With DFT (r2SCAN), we obtain for the (110) facet of CsCl-type LaTl [Pm-3m] (11.1 Å slab) a density of states within about 0.2 eV of the Fermi level of 0.882 states/eV per atom. With DFT (LDA), we obtain for magnesium nitride (Mg3N2) [Ia-3] (remark: doubtful: it includes the strain energy of another functional's geometry) an energy of formation of -0.89 eV per atom. In experiments on it, the formation enthalpy is -461 kJ/mol, or -0.956 eV/atom (cubic). With DFT-PBEsol, we obtain for substitutional Te on the P site (Te_{P}) in CrCoP [Pnma] (1/8 substitution) a density of states within about 0.4 eV of the Fermi level of 0.955 states/eV per atom, a spin polarisation near the Fermi level of 31.34 %, a net spin moment of the cell of 15.38 μB and a largest spin moment on one atom of 1.723 μB. With hybrid DFT (HSE06), we obtain for La6RhCo2 [P-31m] a density of states within about 0.2 eV of the Fermi level of 0.726 states/eV per atom. With hybrid DFT (HSE06), we obtain for the (001) facet of Sr2ZnO3 [C2/c] (11.8 Å slab) a mean distance to the nearest neighbour of 2.096 Å, a distance between the film's outermost nuclei of 10.94 Å and a shortest distance between two atoms of 1.897 Å. Calculations on a neutral Al vacancy (V_{Al}) (next to 4 Al, 2 Ru and 8 Ti) in Ti4TaRu3Al2 [P4mm] (40-atom supercell, elemental reference states) with BEEF-vdW (remark: doubtful: it includes the strain energy of another functional's geometry) yield a defect formation energy of 1.64 eV. With DFT (r2SCAN), we obtain for Sc4Ru2NiGa [R-3m] a lattice constant a of 4.546 Å and a lattice constant c of 22.33 Å. With DFT (r2SCAN), we obtain for CuAg3Hf2P4 [Cm] a density of states within about 0.4 eV of the Fermi level of 0.117 states/eV per atom. With vdW-DF-cx, we obtain for a neutral Bi vacancy (V_{Bi}) in RhBi4 [C2/m] (supercell of 30 atoms, under rhodium-rich conditions) (remark: doubtful: it includes the strain energy of another functional's geometry) a defect formation energy of 1.08 eV. With DFT (r2SCAN), we obtain for a neutral Ga vacancy (site 1 of 4) in La2AgGa10 [C2/m] (26-atom cell) a mean outward shift of the defect site's first shell of neighbours of -0.112 Å and a largest shift of a host atom of 0.112 Å. With DFT (LDA), we obtain for substitutional Pb on the Tl site (Pb_{Tl}) in KTlTe2 [I4/mcm] (1/8 substitution) (remark: doubtful) a net spin moment of the cell of 0.302 μB and a largest spin moment on one atom of 0.022 μB. With DD-PBE0, we obtain for Bi substituting for Al in chalcopyrite CuAlS2 [I-42d] (1 in 10) a computed widest gap near the Fermi level of 2.698 eV and a computed gap between filled and empty levels of 2.698 eV. Experiment gives undoped CuAlS2 (chalcopyrite, I-42d) a band gap of 3.5 eV. Calculations on Pb2HgSnTe3Se [Pm] with PET-MAD-S 1.6 (machine-learned potential) yield a shear modulus (Hill average) of 13.06 GPa, a Young's modulus (Hill average) of 32.97 GPa, a highest zone-centre vibration of the computed cell of 144.4 cm⁻¹, a Poisson's ratio (Hill average) of 0.262, a longitudinal speed of sound in a polycrystal of 2.342 km/s and a transverse speed of sound in a polycrystal of 1.330 km/s. Calculations on Zr2Ti2CrN5 [I4/mmm] with r²SCAN+rVV10 yield a density of states within about 0.4 eV of the Fermi level of 0.371 states/eV per atom, a spin polarisation near the Fermi level of 6.39 % and a largest spin moment on one atom of 2.734 μB. With hybrid DFT (HSE06), we obtain for the (100) surface of Cd2HgSSe2 [I-4m2] (6.4 Å film) a surface energy of 0.31 J/m². Calculations on substitutional Na on the Si site (Na_{Si}) in hexagonal yttrium disilicide (with 4.17% sodium) with DFT (r2SCAN) yield a lattice constant a of 4.117 Å, a lattice constant c of 3.968 Å, a mean distance from the doped site to its 3 nearest neighbours of 2.549 Å and a change in volume per atom of 1.437 %.